First-principles data

HgTeO4 in P2/c was studied in r2SCAN+rVV10, where its formation energy equals -0.9 eV/atom.
Cu2O in Pn-3m was studied in r2SCAN+rVV10, where its formation energy equals -0.5 eV/atom. As measured, it has a formation enthalpy of -167 kJ/mol (Cu2O type, 298 K).
Within r2SCAN+rVV10, Cu2 S2 Tl1 in I4/mmm, No. 139 is found to have a formation energy of -0.4 eV/atom.
Within r2SCAN+rVV10, O1 Rb6 Se2 in P-3, No. 147 is found to have a formation energy of -1.2 eV/atom.
Within r2SCAN+rVV10, C6 Cl1 K1 Na1 in R3m, No. 160 (spin polarisation off) is found to have a formation energy of -0.5 eV/atom.
Ba1 Nb2 O4 in Pbcm, No. 57 was studied in DFT-r2SCAN, where its formation energy equals -2.8 eV/atom.
Cs2SnICl3 in Cmc21 was studied in r2SCAN+rVV10, where its formation energy equals -1.7 eV/atom.
Within DFT-r2SCAN, Rh2 Se3 in Pbcn, No. 60 is found to have a formation energy of -0.5 eV/atom.
Within DFT-r2SCAN, Co1 Nb1 Si1 in Pnma, No. 62 is found to have a formation energy of -0.7 eV/atom.
Within DFT-r2SCAN, HgTiO₃ (mercury titanate) in R-3c, No. 167 is found to have a formation energy of -2.1 eV/atom.
H3 Na3 O1 in Cm, No. 8 was studied in DFT-r2SCAN, where its formation energy equals -0.8 eV/atom.
Within DFT-r2SCAN, CaTcH8 in I4mm is found to have a formation energy of -0.2 eV/atom.
Within DFT-r2SCAN, Ge1 La1 O1 Zn1 in P4/nmm, No. 129 is found to have a formation energy of -1.8 eV/atom.
F4 Ge1 Sn1 in P2₁, No. 4 was studied in rev-vdW-DF2, where its formation energy equals -2.3 eV/atom.
Within HSE06+D3, BPS4 in I222 is found to have a formation energy of -0.4 eV/atom.
SrZnSi in P63/mmc was studied in DFT-PBEsol, where its formation energy equals -0.5 eV/atom.